Calculated properties

Task: estimate the PET-OMat-S (machine-learned potential) result for Fe6Co2PtNi3 (space group Amm2, No. 38).
Answer: B0 163 GPa

Task: estimate the rigid-ion Morse (force field) result for ordered Mg0.8Zn0.2O (space group C2/m, No. 12).
Answer: B0 172 GPa

Q: What does PET-OMat-S (machine-learned potential) give for ZnO (space group F-43m)?
A: The B0 is 128 GPa.
As measured, ZnO (P63mc) has a bulk modulus of 139.9 GPa (ultrasonics).

Q: What does MEAM (force field) give for CoAl2 (space group P-3m1, No. 164) (remark: doubtful: it relaxed to a cell whose proportions differ from the given one's by over 8%)?
A: The B0 is 123 GPa.